Within PET-MAD-S 1.6 (machine-learned potential), the (11-20) surface of TaNbC (P3m1) (6.3 Å film) is found to have a surface energy of 3.59 J/m². Within r²SCAN, a (0001)-oriented beta-Si₃N₄ surface (P6₃/m) (film 7.3 angstroms in thickness) is found to have a surface energy of 3.03 J/m². Measurements on Si3N4 (phase not stated) find a mean surface energy of 1.8 J/m² (powder, clean, not oxidised). P_S in a sheet of InS (P doping level: 25%) was studied in r²SCAN, where its calculated widest gap near the Fermi level equals 0.801 eV and its calculated gap between filled and empty levels equals 0.093 eV. Within r²SCAN, a neutral Se vacancy in NaCuSe (P4/nmm) (24-atom cell) is found to have a calculated widest gap near the Fermi level of 1.113 eV and a calculated gap between filled and empty levels of 1.113 eV. C substituting for N (next to 2 Al and 2 Ga) in GaAl4N5 (Imm2) (20% C) was studied in PBEsol (remark: doubtful), where its calculated widest gap near the Fermi level equals 1.076 eV. Within PET-OMat-S (machine-learned potential), a (112̄0)-oriented Ge₃C surface (P3m1) (film 9.0 angstroms in thickness) is found to have a surface energy of 0.36 J/m². Within r²SCAN, a neutral N vacancy (next to 1 B) in AlBN2 (R3m) (28-atom cell) is found to have a largest shift of a host atom of 0.553 Å. Within PBEsol, WTiO4 (Imm2) is found to have a volume of 16.0 Å³ per atom. a (112̄0)-oriented SnSi₃ surface (R3m) (slab thickness 6.1 Å, H-passivated) was studied in HSE06@PBE, where its electron affinity equals 3.12 eV. a (100)-oriented Co₂HfSi₂ surface (I4/mmm) (film 7.4 angstroms in thickness) was studied in PBEsol, where its mean distance to the nearest neighbour equals 2.315 Å, its distance between the film's outermost nuclei equals 5.860 Å and its shortest distance between two atoms equals 2.177 Å. Within PBEsol, a neutral Ni vacancy (site 2 of 2) in MgNi4S8 (R-3m) (26-atom cell) is found to have a density of states within about 0.4 eV of the Fermi level of 0.560 states/eV per atom. a (001)-oriented rock-salt AlAs surface (film 7.9 angstroms in thickness) was studied in PET-OMAD-S (machine-learned potential), where its surface energy equals 0.57 J/m².